Computed values

Formula; Space group; Case; Functional; Remark; Result
CoCu4Al5(100) slab; C2/m; 15.0-Å-thick slab; SevenNet-0 (machine-learned potential); -; surface formation energy 1.31 J m⁻²
BaZnGa; P63/mmc; -; HSE06; -; electronic density of states near the Fermi level (within about 0.4 eV) 0.679 states/eV per atom
Ti2Sn(001) slab; Cmcm; 8.9-Å-thick slab; r2SCAN+D3(BJ); -; electronic density of states near the Fermi level (within about 0.2 eV) 1.336 states/eV per atom
Cs2K2CdAs2; R-3m; -; LDA; -; reciprocal of the direction-averaged inverse hole effective mass 1.114 m0
Sn5Ge4Si; C2; Pb_{Sn} defect (site 4 of 5), 1 of 15 replaced; LDA; -; electronic density of states near the Fermi level (within about 0.4 eV) 0.082 states/eV per atom
ZrSHBr; R3m; sheet, 2 layers; r2SCAN+D3(BJ)-ATM; doubtful; ionisation energy 7.01 eV
Cu3In7; Im-3m; Cu_{In}^× defect (4-fold site), supercell of 40 atoms; r²SCAN; -; electronic density of states near the Fermi level (within about 0.4 eV) 0.361 states/eV per atom
CaMn2NAs; Cmcm; V_{Ca}^× defect, supercell of 30 atoms; GGA-PBEsol; -; "total spin moment ms of the cell 0.000 Bohr magnetons; largest on-site spin moment 1.861 Bohr magnetons"